* Ca2TiGeO6 (space group No. 87): r2SCAN median energy of the optical transitions 8.068 eV
* HfTiFe3Sb2 (space group No. 160), same cell size and shape as HfTiFe3As2: PBEsol median energy of the optical transitions 2.448 eV
* In2GaAlN4 (space group No. 38): AK13 median energy of the optical transitions 7.226 eV
* AuVO3 (space group R-3): r2SCAN median energy of the optical transitions 2.935 eV
* BaSc2Te4O12 (space group No. 2), under uniaxial strain of -2.4% in the [100] direction: r2SCAN median energy of the optical transitions 7.780 eV, energy relative to the unstrained cell 2.349 meV/atom, uniaxial stress, positive in tension -1.680 GPa
* CsICl6 (space group R-3): r2SCAN median energy of the optical transitions 4.885 eV
* CuCNO (space group P63mc): PBEsol median energy of the optical transitions 6.038 eV
* As2TeO6 (space group No. 41): PBEsol median energy of the optical transitions 6.527 eV
* CaTiP2O8 (space group No. 12): mTASK median energy of the optical transitions 11.84 eV
* HSbSe2 (space group No. 12): rev-vdW-DF2 median energy of the optical transitions 3.152 eV, hole mass (harmonic mean over directions) 0.712 m_e
* InAlCl6 (space group No. 5), under uniaxial strain of +1.5% in the [100] direction: r2SCAN+D3(BJ) median energy of the optical transitions 10.07 eV, energy relative to the unstrained cell 0.666 meV/atom, uniaxial stress, positive in tension 0.713 GPa
* NaCuSe (space group No. 67), (001) biaxial strain, ε = -2%: HSE06+BSE median energy of the optical transitions 4.728 eV
* SrBPO5 (space group P3221), on the lattice of BaBPO5: r2SCAN median energy of the optical transitions 13.46 eV
* Li2AgAsSeS3 (space group No. 8): PBEsol median energy of the optical transitions 4.409 eV
* K2PbSnGeTe4 (space group No. 8): PBEsol median energy of the optical transitions 2.827 eV, hole mass (harmonic mean over directions) 0.258 m_e
* Ag3AlGa2S6 (space group No. 157), P31m site ordering, fraction of unlike pairs = 67%: HSEsol median energy of the optical transitions 5.949 eV
* CN6O (space group Pnma), at 1 GPa: r2SCAN+D3(BJ) median energy of the optical transitions 6.742 eV
* PtN2O2 (space group R-3m): r2SCAN+D3(BJ) median energy of the optical transitions 5.435 eV
* YSO (space group No. 62): PBEsol median energy of the optical transitions 9.559 eV
* LuInS3 (space group Cmc21): rev-vdW-DF2 median energy of the optical transitions 5.235 eV
* GeZrF6 (space group No. 67): PBEsol median energy of the optical transitions 8.688 eV
* antimony selenobromide (space group No. 156): r2SCAN+D3(BJ) median energy of the optical transitions 3.807 eV
* Mg2SnSiAs4 (space group I-4), +2% biaxial strain in the (100) plane, other dimensions held: mTASK median energy of the optical transitions 5.277 eV
* Ca3Ga3Sn2VO14 (space group No. 150), same cell size and shape as Ca3Al3Sn2VO14: r2SCAN median energy of the optical transitions 7.466 eV
* Sr2SH2 (space group No. 164), under +6.75% shear between [1-100] and [0001]: WC median energy of the optical transitions 6.208 eV
* C2N2S (space group No. 64): optPBE-vdW median energy of the optical transitions 7.187 eV
* NaLiGeTeO6 (space group No. 146), same cell size and shape as NaLiTiTeO6: HSE06+BSE median energy of the optical transitions 9.125 eV
* cesium strontium bromide (space group No. 127): HSE06 median energy of the optical transitions 9.952 eV
* wolframite-type indium tantalate, (010) biaxial strain, ε = -2%: PBEsol median energy of the optical transitions 7.422 eV, energy relative to the unstrained cell 8.976 meV/atom, mean in-plane stress, positive in tension -5.740 GPa
* Sn2STe (space group No. 38): r2SCAN+rVV10 median energy of the optical transitions 1.742 eV
* lanthanum yttrium oxide (space group No. 221): r2SCAN median energy of the optical transitions 6.369 eV
* La2MoO6 (space group I-42m), at 6 GPa: r2SCAN median energy of the optical transitions 8.383 eV